First-principles data

At the transition-state theory on r2SCAN+rVV10 (no better than guessing on published processes) level, the initial uptake of tricarbonyl(1,3-cyclohexadiene)ruthenium with no inhibitor on bare Ru(0001) compared with β-Si3N4(0001) terminated by 6.0 OH and 6.0 NH groups per nm² (precursor partial pressure 10 Pa) (remark: this method missed its lab check on sticking probabilities; first steps on ideal surfaces, not a film's selectivity; the limits are for a further step that takes 1 s or no time; the slab has a lower form; this approach missed its lab check on selectivity; uptake on Ru(0001) may be too high) shows a lower bound on log10 of the Ru(0001):hydroxylated Si3N4 uptake-rate ratio at 150 °C of 12.3, a lower bound on log10 of the Ru(0001):hydroxylated Si3N4 uptake-rate ratio at 250 °C of 10.9, a lower bound on log10 of the Ru(0001):hydroxylated Si3N4 uptake-rate ratio at 350 °C of 9.9, an upper-bound log₁₀ uptake-rate ratio, Ru(0001)/hydroxylated Si3N4, at 150 °C of 16.0, an upper-bound log₁₀ uptake-rate ratio, Ru(0001)/hydroxylated Si3N4, at 250 °C of 13.9 and an upper-bound log₁₀ uptake-rate ratio, Ru(0001)/hydroxylated Si3N4, at 350 °C of 12.4.